First-principles data

When Ti5Si3 (P63/mcm) is calculated with PET-OMAD-S (machine-learned potential), the formation energy is -0.84 eV/atom. Experimentally, it has a formation enthalpy of -580 kJ/mol (298 K).

When NiAgPt2 (P4/mmm, tetragonal) is calculated with DFT-LDA, the formation energy is 0.09 eV/atom.

We ran SevenNet-0 (machine-learned potential) on Pb4C3Ge (P3m1) (remark: doubtful: it includes the strain energy of another functional's geometry) and found that its formation energy is 1.31 eV/atom.

When In3P2As (P3m1, trigonal) is calculated with DFT-LDA, the formation energy is -0.21 eV/atom.

When BaPd2CS (P4mm, tetragonal) is calculated with PET-MAD-S 1.6 (machine-learned potential), the formation energy is -0.33 eV/atom.

We ran r²SCAN on La2CoSnO6 (Fm-3m, cubic) (remark: doubtful: it includes the strain energy of another functional's geometry) and found that its formation energy is -2.55 eV/atom.

We ran GGA-PBEsol on In2CoF4 (I4/mmm, tetragonal) and found that its formation energy is -1.55 eV/atom.

We ran MACE-MPA-0+D3(BJ) (machine-learned potential) on TiSnS2Se2 (P3m1, trigonal) and found that its formation energy is -0.82 eV/atom.

We ran GGA-PBE on Mg2Co5GeC2 (P4/mbm, tetragonal) and found that its formation energy is -0.08 eV/atom.

We ran GGA-PBEsol on NbSi3C2Ge2 (P3m1, trigonal) (remark: doubtful: it includes the strain energy of another functional's geometry) and found that its formation energy is 0.11 eV/atom.

We ran r²SCAN on Mo3Ru3P2 (Pm, monoclinic) (remark: doubtful: it includes the strain energy of another functional's geometry) and found that its formation energy is -0.11 eV/atom.

When ordered HgS0.5Se0.5 (P3m1, trigonal) is calculated with SevenNet-0 (machine-learned potential), the formation energy is -0.16 eV/atom.

We ran GGA-PBEsol on ordered Sn0.5Si4.5C (Cm, monoclinic) and found that its formation energy is 0.23 eV/atom.

When Ba2LaRuO6 (P-1, triclinic) is calculated with vdW-DF-cx, the formation energy is -2.67 eV/atom.

When Mn3NiAs (P4/mmm, tetragonal) is calculated with GGA-PBE (remark: not the ground state; doubtful: it includes the strain energy of another functional's geometry), the formation energy is 0.67 eV/atom.

When TaNb2VN4 (R3m, rhombohedral) is calculated with PET-OMat-S (machine-learned potential), the formation energy is -0.95 eV/atom.

We ran LAK on Sr2Co2O5 (P4/mmm, tetragonal) (remark: doubtful: it includes the strain energy of another functional's geometry) and found that its formation energy is -2.20 eV/atom.

We ran GGA-PBE on Cs4MnAs2Cl12 (R-3m, rhombohedral) (remark: doubtful: it includes the strain energy of another functional's geometry) and found that its formation energy is -1.40 eV/atom.

When Ba2NbSnO6 (P4/mmm, tetragonal) is calculated with revTPSS (remark: doubtful: it includes the strain energy of another functional's geometry), the formation energy is -2.52 eV/atom.

When Ti3GeO8 (Immm) is calculated with SevenNet-l3i5 (machine-learned potential), the formation energy is -2.65 eV/atom.

When CoNi3Si8 (R-3m) is calculated with PET-OMat-S (machine-learned potential), the formation energy is -0.39 eV/atom.

When LaScO3 (P2/m, monoclinic) is calculated with r²SCAN (remark: doubtful: it includes the strain energy of another functional's geometry), the formation energy is -3.66 eV/atom.

When Rb4HCl3 (I4/mmm) is calculated with GGA-PBEsol, the formation energy is -1.53 eV/atom.

When MgPtTiO4 (Imma, orthorhombic) is calculated with optB88-vdW (remark: doubtful: it includes the strain energy of another functional's geometry), the formation energy is -2.26 eV/atom.

When Li4AgAlSn2 (C2/m, monoclinic) is calculated with PET-OMAD-S (machine-learned potential), the formation energy is -0.26 eV/atom.

When CaHfCo5Ni5 (Cmm2, orthorhombic) is calculated with GGA-PBE (remark: doubtful: it includes the strain energy of another functional's geometry), the formation energy is -0.01 eV/atom.

When Zr2Si3C3Sn2 (P3m1, trigonal) is calculated with rev-vdW-DF2, the formation energy is 0.26 eV/atom.

When NaAsNCl (R3m, rhombohedral) is calculated with PET-MAD-S 1.6 (machine-learned potential), the formation energy is -0.39 eV/atom.

We ran r²SCAN on BaSnTi2O7 (Imma, orthorhombic) and found that its formation energy is -2.76 eV/atom.

When CdSn3O4 (P4mm, tetragonal) is calculated with r²SCAN (remark: doubtful: it includes the strain energy of another functional's geometry), the formation energy is -1.19 eV/atom.

We ran GGA-PBE on TiCoSi (Pnma, orthorhombic) and found that its formation energy is -0.82 eV/atom.

We ran revTPSS on PtSn4 (Ccce, orthorhombic) and found that its formation energy is -0.40 eV/atom.